Calculated properties

LiC2Se2 (space group C2/m) by AM05 (remark: doubtful: it includes the strain energy of another functional's geometry) => formation energy 0.1 eV/atom
LiKSTe4 (space group I-4) by SCAN => formation energy -0.2 eV/atom
CoGe2 (space group P-62m) by PET-OMat-S (machine-learned potential) => formation energy 0.0 eV/atom
MnCaSe2O8 (space group C2/m) by SCAN+rVV10 => formation energy -1.6 eV/atom
Ag4RuTi3 (space group P4/mmm) by vdW-DF-cx (remark: doubtful: it includes the strain energy of another functional's geometry) => formation energy -0.1 eV/atom
MoPdNi2Ge2 (space group P4mm) by TPSS (remark: doubtful: it includes the strain energy of another functional's geometry) => formation energy -0.3 eV/atom
AuMoTi2 (space group Ama2) by hybrid DFT (HSE06) (remark: doubtful: it includes the strain energy of another functional's geometry) => formation energy -0.2 eV/atom
Hf2TeSe (space group Pc) by optB88-vdW (remark: doubtful: it includes the strain energy of another functional's geometry) => formation energy -0.8 eV/atom
RhYH6 (space group R-3m) by DFT (r2SCAN) => formation energy -0.5 eV/atom
TiHfCSb (space group P6_3mc) by r2SCAN+rVV10 => formation energy -0.8 eV/atom
Sr2Na2NiO2Se2 (space group I4/mmm) by DFT (PBEsol) => formation energy -1.5 eV/atom
ordered Cd0.75Zn0.25Te (space group R3m) by DFT (r2SCAN) => formation energy -0.5 eV/atom
TaRb2SI5 (space group I4mm) by DFT (r2SCAN) => formation energy -1.3 eV/atom
Al2Zn2Ca (space group P4/nmm) by DFT (PBEsol) => formation energy -0.3 eV/atom
Sn2ZrTiS4Se4 (space group C2/m) by HSE06+D3(BJ) => formation energy -1.0 eV/atom
ordered In0.25Ga0.25Al0.5P (space group I-4) by DFT (PBEsol) => formation energy -0.4 eV/atom
MgCaLi2Br6 (space group R3) by DFT (PBEsol) => formation energy -1.8 eV/atom
MgKCsSe2 (space group I-4m2) by r2SCAN+rVV10 => formation energy -1.2 eV/atom
In3BN2P2 (space group Pm) by DFT (r2SCAN) => formation energy -0.1 eV/atom
ZnMg2Te3 (space group P-3m1) by DFT (r2SCAN) => formation energy -0.7 eV/atom
ordered In0.2Ga0.8P0.2As0.8 (space group R3m) by PET-OMat-S (machine-learned potential) => formation energy -0.3 eV/atom
K2NaInI4 (space group P2/m) by PET-OMAD-S (machine-learned potential) => formation energy -1.3 eV/atom
HfSSe (space group C2/m) by optPBE-vdW => formation energy -1.6 eV/atom
La2InGe3Al4 (space group Amm2) by hybrid DFT (HSE06) => formation energy -0.4 eV/atom
TaSnTiSe6 (space group P3m1) by DFT (r2SCAN) (remark: doubtful: it includes the strain energy of another functional's geometry) => formation energy -0.8 eV/atom
ordered Hf1.5Zr0.5Mo3Cr (space group R3m) by AM05 (remark: doubtful: it includes the strain energy of another functional's geometry) => formation energy -0.1 eV/atom
KNO2 (space group Amm2) by LAK => formation energy -1.0 eV/atom [observed: KNO2 (phase not stated): formation enthalpy = -88.5 kcal/mol (298 K)]
RbKTl2Br2Cl2 (space group P2/m) by hybrid DFT (HSE06) => formation energy -1.5 eV/atom
Pd4RuCo3Si4 (space group I-42m) by DFT (PBEsol) => formation energy -0.5 eV/atom
InCu2Sn3 (space group P-6m2) by DFT (r2SCAN) => formation energy 0.2 eV/atom
GaZn2Zr (space group P4/mmm) by RPA@r2SCAN => formation energy -0.5 eV/atom
AuLaSeTe (space group R-3m) by DFT (PBEsol) => formation energy -1.1 eV/atom